First-principles data

According to PBEsol, SnGeSi<sub>2</sub>O<sub>8</sub> (space group Pm) has a G<sub>Hill</sub> of 142.2 GPa and an isotropic Young's modulus in the Voigt–Reuss–Hill (VRH) scheme of 357.7 GPa.
According to r2SCAN, MoN<sub>2</sub> (space group P6<sub>3</sub>/mmc) has a G<sub>Hill</sub> of 216.7 GPa, an isotropic Young's modulus in the Voigt–Reuss–Hill (VRH) scheme of 539.0 GPa, an elastic tensor component C<sub>11</sub> of 545.8 GPa, an elastic tensor component C<sub>12</sub> of 191.8 GPa and an elastic tensor component C<sub>13</sub> of 196.6 GPa.
According to MACE-MPA-0 (machine-learned potential), InAl3O6 (space group R-3) (R-3 order with 50% unlike pairs) has a G<sub>Hill</sub> of 101.8 GPa, an isotropic Young's modulus in the Voigt–Reuss–Hill (VRH) scheme of 262.2 GPa, a highest Γ-point phonon frequency of the simulation cell of 735.2 cm^-1, an E − E(R3 order, 50% unlike pairs) of 24.43 meV atom⁻¹, a ν<sub>VRH</sub> of 0.288 and a longitudinal wave velocity of the polycrystalline aggregate of 8.311 km s⁻¹.
According to SevenNet-l3i5 (machine-learned potential), Nb2WVO8 (space group Cmm2) has a G<sub>Hill</sub> of 64.57 GPa, an isotropic Young's modulus in the Voigt–Reuss–Hill (VRH) scheme of 172.6 GPa, a ν<sub>VRH</sub> of 0.336, a longitudinal wave velocity of the polycrystalline aggregate of 6.483 km s⁻¹, a polycrystalline transverse sound velocity of 3.220 km s⁻¹ and a Debye temperature from elastic constants of 467.5 K.
According to MACE-MPA-0 (machine-learned potential), Mg<sub>4</sub>TiSnO<sub>8</sub> (space group F-43m) has a G<sub>Hill</sub> of 70.12 GPa, an isotropic Young's modulus in the Voigt–Reuss–Hill (VRH) scheme of 181.1 GPa, an elastic tensor component C<sub>11</sub> of 214.2 GPa, an elastic tensor component C<sub>12</sub> of 110.1 GPa, an elastic tensor component C<sub>44</sub> of 85.57 GPa and a ν<sub>VRH</sub> of 0.292.
According to PET-OMat-S (machine-learned potential), Ag<sub>2</sub>CuSn (space group P3m1) has a G<sub>Hill</sub> of 9.60 GPa, an isotropic Young's modulus in the Voigt–Reuss–Hill (VRH) scheme of 27.64 GPa, an elastic tensor component C<sub>11</sub> of 84.19 GPa, an elastic tensor component C<sub>12</sub> of 74.33 GPa, an elastic tensor component C<sub>13</sub> of 61.08 GPa and an elastic tensor component C<sub>33</sub> of 122.5 GPa.
At the PET-MAD-S 1.6+D3(BJ) (machine-learned potential) level, Al3V3N8 (space group R-3m) shows a G<sub>Hill</sub> of 129.6 GPa, an isotropic Young's modulus in the Voigt–Reuss–Hill (VRH) scheme of 326.5 GPa, an elastic tensor component C<sub>11</sub> of 401.4 GPa, an elastic tensor component C<sub>12</sub> of 125.1 GPa, an elastic tensor component C<sub>13</sub> of 143.0 GPa and an elastic tensor component C<sub>33</sub> of 415.4 GPa.
At the PET-OMat-S (machine-learned potential) level, HfGeN<sub>2</sub> (space group C2/m) shows a G<sub>Hill</sub> of 70.59 GPa, an isotropic Young's modulus in the Voigt–Reuss–Hill (VRH) scheme of 177.9 GPa, a ν<sub>VRH</sub> of 0.260, a longitudinal wave velocity of the polycrystalline aggregate of 4.926 km s⁻¹, a polycrystalline transverse sound velocity of 2.805 km s⁻¹ and a Debye temperature from elastic constants of 395.6 K.
According to PBE, CaCd<sub>2</sub>As<sub>2</sub> (space group P-3m1) (on the lattice of CaCd2P2) has a G<sub>Hill</sub> of 34.49 GPa, an isotropic Young's modulus in the Voigt–Reuss–Hill (VRH) scheme of 89.11 GPa, an elastic tensor component C<sub>11</sub> of 127.5 GPa, an elastic tensor component C<sub>12</sub> of 57.19 GPa and an elastic tensor component C<sub>13</sub> of 44.13 GPa.
According to SevenNet-0 (machine-learned potential), LuTbMn<sub>4</sub> (space group F-43m) has a G<sub>Hill</sub> of 9.63 GPa, an isotropic Young's modulus in the Voigt–Reuss–Hill (VRH) scheme of 28.01 GPa, an elastic tensor component C<sub>11</sub> of 115.2 GPa, an elastic tensor component C<sub>12</sub> of 97.26 GPa, an elastic tensor component C<sub>44</sub> of 10.10 GPa and a ν<sub>VRH</sub> of 0.455.
At the PBEsol level, CdZnO<sub>2</sub> (space group P3m1) shows a G<sub>Hill</sub> of 24.66 GPa, an isotropic Young's modulus in the Voigt–Reuss–Hill (VRH) scheme of 69.13 GPa, an energy relative to the R3m phase of -6.23 meV atom⁻¹, a ν<sub>VRH</sub> of 0.401, a longitudinal wave velocity of the polycrystalline aggregate of 4.872 km s⁻¹ and a polycrystalline transverse sound velocity of 1.977 km s⁻¹.
At the SevenNet-l3i5 (machine-learned potential) level, Zn<sub>6</sub>SSe<sub>5</sub> (space group R3) shows a G<sub>Hill</sub> of 22.52 GPa, an isotropic Young's modulus in the Voigt–Reuss–Hill (VRH) scheme of 59.96 GPa, an elastic tensor component C<sub>11</sub> of 90.64 GPa, an elastic tensor component C<sub>12</sub> of 48.17 GPa, an elastic tensor component C<sub>13</sub> of 36.31 GPa and an elastic tensor component C<sub>33</sub> of 110.5 GPa.
At the PBE level, Sc3AlN4 (space group P-6m2) shows a G<sub>Hill</sub> of 73.98 GPa, an isotropic Young's modulus in the Voigt–Reuss–Hill (VRH) scheme of 193.2 GPa, a ν<sub>VRH</sub> of 0.305, a longitudinal wave velocity of the polycrystalline aggregate of 8.638 km s⁻¹ and a polycrystalline transverse sound velocity of 4.571 km s⁻¹.
According to PBEsol, Y<sub>6</sub>ZnGaC<sub>2</sub> (space group Fm-3m) (remark: doubtful: differences from other cells or methods may come from unequal k-meshes, smearings or other settings) has a G<sub>Hill</sub> of 50.22 GPa, an isotropic Young's modulus in the Voigt–Reuss–Hill (VRH) scheme of 124.3 GPa, an elastic tensor component C<sub>11</sub> of 153.4 GPa, an elastic tensor component C<sub>12</sub> of 41.50 GPa and an elastic tensor component C<sub>44</sub> of 46.71 GPa.
At the PET-OMat-S (machine-learned potential) level, TaVN<sub>2</sub> (space group P3m1) shows a G<sub>Hill</sub> of 34.34 GPa, an isotropic Young's modulus in the Voigt–Reuss–Hill (VRH) scheme of 97.96 GPa, an elastic tensor component C<sub>11</sub> of 258.7 GPa, an elastic tensor component C<sub>12</sub> of 192.3 GPa, an elastic tensor component C<sub>13</sub> of 196.9 GPa and an elastic tensor component C<sub>33</sub> of 322.2 GPa.
According to PET-OMat-S (machine-learned potential), CaZrAl<sub>8</sub> (space group C2/m) has a G<sub>Hill</sub> of 31.09 GPa, an isotropic Young's modulus in the Voigt–Reuss–Hill (VRH) scheme of 80.54 GPa, a ν<sub>VRH</sub> of 0.295, a longitudinal wave velocity of the polycrystalline aggregate of 5.981 km s⁻¹, a polycrystalline transverse sound velocity of 3.225 km s⁻¹ and a Debye temperature from elastic constants of 399.7 K.
At the rigid-ion Morse (force field) level, Ba<sub>2</sub>SrTi<sub>3</sub>O<sub>9</sub> (space group P-3m1) shows a G<sub>Hill</sub> of 89.53 GPa, an isotropic Young's modulus in the Voigt–Reuss–Hill (VRH) scheme of 227.3 GPa, an elastic tensor component C<sub>11</sub> of 311.1 GPa, an elastic tensor component C<sub>12</sub> of 104.0 GPa, an elastic tensor component C<sub>13</sub> of 78.63 GPa and an elastic tensor component C<sub>33</sub> of 334.9 GPa.
According to SevenNet-0 (machine-learned potential), Cd<sub>2</sub>GeSiN<sub>4</sub> (space group Pc) has a G<sub>Hill</sub> of 68.81 GPa, an isotropic Young's modulus in the Voigt–Reuss–Hill (VRH) scheme of 179.8 GPa, a ν<sub>VRH</sub> of 0.306, a longitudinal wave velocity of the polycrystalline aggregate of 6.327 km s⁻¹, a polycrystalline transverse sound velocity of 3.343 km s⁻¹ and a Debye temperature from elastic constants of 474.9 K.
According to PBE, Hf<sub>4</sub>S<sub>7</sub>Se (space group R3m) has a G<sub>Hill</sub> of 28.65 GPa, an isotropic Young's modulus in the Voigt–Reuss–Hill (VRH) scheme of 69.99 GPa, an elastic tensor component C<sub>11</sub> of 82.43 GPa, an elastic tensor component C<sub>12</sub> of 22.37 GPa and an elastic tensor component C<sub>13</sub> of 18.88 GPa.
At the MACE-MPA-0 (machine-learned potential) level, Heusler MnFe<sub>2</sub>Al (space group Fm-3m) shows a G<sub>Hill</sub> of 87.00 GPa, an isotropic Young's modulus in the Voigt–Reuss–Hill (VRH) scheme of 224.3 GPa, an elastic tensor component C<sub>11</sub> of 233.6 GPa, an elastic tensor component C<sub>12</sub> of 149.4 GPa, an elastic tensor component C<sub>44</sub> of 140.9 GPa and a ν<sub>VRH</sub> of 0.289.
According to MACE-MPA-0 (machine-learned potential), HfGe<sub>2</sub>SiO<sub>8</sub> (space group C222) has a G<sub>Hill</sub> of 78.83 GPa, an isotropic Young's modulus in the Voigt–Reuss–Hill (VRH) scheme of 204.8 GPa, a ν<sub>VRH</sub> of 0.299, a longitudinal wave velocity of the polycrystalline aggregate of 6.767 km s⁻¹, a polycrystalline transverse sound velocity of 3.624 km s⁻¹ and a Debye temperature from elastic constants of 540.8 K.
According to PET-MAD-S 1.6 (machine-learned potential), CuIn<sub>2</sub>PS<sub>2</sub> (space group I-4m2) has a G<sub>Hill</sub> of 26.93 GPa, an isotropic Young's modulus in the Voigt–Reuss–Hill (VRH) scheme of 71.39 GPa, an elastic tensor component C<sub>11</sub> of 118.5 GPa, an elastic tensor component C<sub>12</sub> of 34.14 GPa, an elastic tensor component C<sub>13</sub> of 56.60 GPa and an elastic tensor component C<sub>33</sub> of 83.54 GPa.
At the MACE-MPA-0 (machine-learned potential) level, TaNbRu<sub>2</sub> (space group Pmmm) shows a G<sub>Hill</sub> of 61.23 GPa, an isotropic Young's modulus in the Voigt–Reuss–Hill (VRH) scheme of 167.7 GPa, a ν<sub>VRH</sub> of 0.370, a longitudinal wave velocity of the polycrystalline aggregate of 4.900 km s⁻¹, a polycrystalline transverse sound velocity of 2.229 km s⁻¹ and a Debye temperature from elastic constants of 296.7 K.
According to PBEsol, ZnO (space group R-3m) (on the lattice of NiO) has a G<sub>Hill</sub> of 95.48 GPa, an isotropic Young's modulus in the Voigt–Reuss–Hill (VRH) scheme of 259.1 GPa, an elastic tensor component C<sub>11</sub> of 422.0 GPa, an elastic tensor component C<sub>12</sub> of 234.6 GPa, an elastic tensor component C<sub>13</sub> of 246.7 GPa and an elastic tensor component C<sub>33</sub> of 408.1 GPa. Experiment gives unstrained ZnO (P63mc) a shear modulus of 45.6 GPa (ceramic, pore-free) and a Young's modulus of 124 GPa (298 K).
According to BLYP, wurtzite GaP has a G<sub>Hill</sub> of 48.83 GPa, an isotropic Young's modulus in the Voigt–Reuss–Hill (VRH) scheme of 117.0 GPa, an elastic tensor component C<sub>11</sub> of 135.9 GPa, an elastic tensor component C<sub>12</sub> of 35.99 GPa and an elastic tensor component C<sub>13</sub> of 20.67 GPa. In experiments on GaP (F-43m), the shear modulus is 56.5 GPa and the Young's modulus is 142 GPa.
At the PET-OMat-S (machine-learned potential) level, Cd<sub>3</sub>PAs (space group Cmme) shows a G<sub>Hill</sub> of 15.17 GPa and an isotropic Young's modulus in the Voigt–Reuss–Hill (VRH) scheme of 41.15 GPa.
At the MACE-MPA-0 (machine-learned potential) level, AgCu<sub>5</sub>Al<sub>6</sub> (space group Pmmm) shows a G<sub>Hill</sub> of 24.27 GPa, an isotropic Young's modulus in the Voigt–Reuss–Hill (VRH) scheme of 67.69 GPa, a ν<sub>VRH</sub> of 0.394, a longitudinal wave velocity of the polycrystalline aggregate of 4.888 km s⁻¹, a polycrystalline transverse sound velocity of 2.042 km s⁻¹ and a Debye temperature from elastic constants of 285.6 K.
At the SevenNet-l3i5 (machine-learned potential) level, Cd<sub>7</sub>S<sub>3</sub>Se<sub>2</sub>Te<sub>2</sub> (space group Imm2) shows a G<sub>Hill</sub> of 13.94 GPa, an isotropic Young's modulus in the Voigt–Reuss–Hill (VRH) scheme of 37.86 GPa, a ν<sub>VRH</sub> of 0.358, a longitudinal wave velocity of the polycrystalline aggregate of 3.499 km s⁻¹, a polycrystalline transverse sound velocity of 1.645 km s⁻¹ and a Debye temperature from elastic constants of 177.7 K.
At the PET-MAD-S 1.6 (machine-learned potential) level, W<sub>4</sub>BO (space group I-4m2) shows a G<sub>Hill</sub> of 99.91 GPa, an isotropic Young's modulus in the Voigt–Reuss–Hill (VRH) scheme of 269.4 GPa, an elastic tensor component C<sub>11</sub> of 539.3 GPa, an elastic tensor component C<sub>12</sub> of 125.8 GPa, an elastic tensor component C<sub>13</sub> of 223.5 GPa and an elastic tensor component C<sub>33</sub> of 442.4 GPa.
According to EAM (force field), Co<sub>3</sub>Cu (space group P4/mmm) has a G<sub>Hill</sub> of 61.18 GPa, an isotropic Young's modulus in the Voigt–Reuss–Hill (VRH) scheme of 162.6 GPa, an elastic tensor component C<sub>11</sub> of 270.2 GPa, an elastic tensor component C<sub>12</sub> of 70.72 GPa, an elastic tensor component C<sub>13</sub> of 136.4 GPa and an elastic tensor component C<sub>33</sub> of 198.2 GPa.
At the SevenNet-l3i5 (machine-learned potential) level, full-Heusler LiPd<sub>2</sub>Ge shows a G<sub>Hill</sub> of 20.25 GPa, an isotropic Young's modulus in the Voigt–Reuss–Hill (VRH) scheme of 57.60 GPa, an elastic tensor component C<sub>11</sub> of 130.1 GPa, an elastic tensor component C<sub>12</sub> of 120.4 GPa, an elastic tensor component C<sub>44</sub> of 46.88 GPa and a ν<sub>VRH</sub> of 0.422.
At the PET-MAD-S 1.6 (machine-learned potential) level, Sn4SSeTe2 (space group P2/m) (on the lattice of Pb4SSeTe2) shows a G<sub>Hill</sub> of 20.18 GPa and an isotropic Young's modulus in the Voigt–Reuss–Hill (VRH) scheme of 50.43 GPa.